| crystal | symmetry | functional | remark | result |
|---|---|---|---|---|
| ZrGeSi4N8 | Pm | DFT (PBE) | - | shortest Ge–neighbor distance in the first coordination shell 1.885 Å; longest Ge bond length in the first coordination shell 1.902 Å |
| Si2GeO6 | C222 | DFT (PBEsol) | doubtful | shortest Ge–neighbor distance in the first coordination shell 1.749 Å; longest Ge bond length in the first coordination shell 1.749 Å |
| ZrPt3Si3Ge | Pm | DFT (PBEsol) | - | shortest Ge–neighbor distance in the first coordination shell 2.461 Å; longest Ge bond length in the first coordination shell 2.801 Å |
| Ge6SSe2Te3 | C2 | DFT (PBE) | - | shortest Ge–neighbor distance in the first coordination shell 2.473 Å; longest Ge bond length in the first coordination shell 3.128 Å |
| Ge2Sb2Te5 | Cm | DFT (PBEsol) | - | shortest Ge–neighbor distance in the first coordination shell 2.755 Å; longest Ge bond length in the first coordination shell 3.177 Å |
| GeSiO4 | P21 | DFT (PBEsol) | - | shortest Ge–neighbor distance in the first coordination shell 1.742 Å; longest Ge bond length in the first coordination shell 1.755 Å |
| GeSi9 | Cm | DFT (PBEsol) | - | shortest Ge–neighbor distance in the first coordination shell 2.386 Å; longest Ge bond length in the first coordination shell 2.398 Å |
| Ti3GeO8 | Pm | DFT (PBEsol) | - | shortest Ge–neighbor distance in the first coordination shell 1.754 Å; longest Ge bond length in the first coordination shell 1.913 Å |
| NaGeNO | Pca21 | DFT (PBEsol) | doubtful | shortest Ge–neighbor distance in the first coordination shell 1.751 Å |
| Si5GeP8 | Pm | DFT (PBE) | - | shortest Ge–neighbor distance in the first coordination shell 2.347 Å; longest Ge bond length in the first coordination shell 2.411 Å |
| SnGe6Si3 | Cm | DFT (PBEsol) | - | shortest Ge–neighbor distance in the first coordination shell 2.391 Å; longest Ge bond length in the first coordination shell 2.621 Å |
| CoNi2GeSi2 | Pm | DFT (PBEsol) | - | shortest Ge–neighbor distance in the first coordination shell 2.338 Å; longest Ge bond length in the first coordination shell 2.701 Å |
| Ru2GeSi | P21 | DFT (PBEsol) | - | shortest Ge–neighbor distance in the first coordination shell 2.430 Å; longest Ge bond length in the first coordination shell 2.993 Å |
| In2GeHfO7 | Cm | DFT (PBEsol) | - | shortest Ge–neighbor distance in the first coordination shell 1.729 Å; longest Ge bond length in the first coordination shell 1.791 Å |
| silver copper germanide (AgCu2Ge) | Pm | r2SCAN meta-GGA | - | shortest Ge–neighbor distance in the first coordination shell 2.482 Å; longest Ge bond length in the first coordination shell 3.128 Å |
| Mn3GeO4 | Cm | rev-vdW-DF2 | - | shortest Ge–neighbor distance in the first coordination shell 1.891 Å; longest Ge bond length in the first coordination shell 1.891 Å |
| GeSi2 | C2/m | DFT (PBEsol) | - | shortest Ge–neighbor distance in the first coordination shell 2.401 Å; longest Ge bond length in the first coordination shell 2.460 Å |
| Pt8Ge3Si5 | Pm | DFT-LDA | - | shortest Ge–neighbor distance in the first coordination shell 2.479 Å; longest Ge bond length in the first coordination shell 2.918 Å |
| Sc2GeHfO7 | Cm | r2SCAN meta-GGA | - | shortest Ge–neighbor distance in the first coordination shell 1.722 Å; longest Ge bond length in the first coordination shell 1.796 Å |
| SnGeSi4O12 | C2 | DFT (PBEsol) | - | shortest Ge–neighbor distance in the first coordination shell 1.741 Å; longest Ge bond length in the first coordination shell 1.741 Å |
| platinum palladium nickel germanide (Pt2PdNiGe4) | Pm | DFT (PBE) | - | shortest Ge–neighbor distance in the first coordination shell 2.438 Å; longest Ge bond length in the first coordination shell 2.942 Å |
| CoNi3Ge2Si2 | Pm | DFT (PBEsol) | - | shortest Ge–neighbor distance in the first coordination shell 2.316 Å; longest Ge bond length in the first coordination shell 2.747 Å |
| Ge2SiN4 | P21/m | DFT-LDA | - | shortest Ge–neighbor distance in the first coordination shell 1.815 Å; longest Ge bond length in the first coordination shell 1.845 Å |
| PtPdGeSi | Pm | r2SCAN meta-GGA | - | shortest Ge–neighbor distance in the first coordination shell 2.493 Å; longest Ge bond length in the first coordination shell 2.938 Å |